ordered Zr0.5Ti0.5SiO4 (space group P1, no. 1) / PET-OMat-S (machine-learned potential) (remark: doubtful: the cell and its end members may not have kept one structure) / formation energy referenced to the C2 phases of TiSiO4 and ZrSiO4: 7.756 meV per atom